First-principles data

[rev-vdW-DF2//r²SCAN+rVV10] otherwise H-saturated Si(001)(2×1) containing rebonded SB steps, reaction Si2H5* + H* → SiH2* + SiH4(g) (elimination from an adsorbed fragment; the group's SiH3 leaves with the other site's H) at two neighbouring rebonded atoms at a step's foot (Si-Si2H5 and Si-H), 4.73 nm² supercell (remark: not checked against measurements): activation barrier = 2.49 eV, reverse barrier (from the adsorbed products) = 1.56 eV
[r²SCAN-D4//ωB97X-D3(BJ)] the gas-phase dissociative electron attachment e⁻ + Ge(OMe)3 → Ge(OMe)2⁻ + OCH3 (remark: not checked against measurements): thermochemical threshold energy at 0 K = 1.16 eV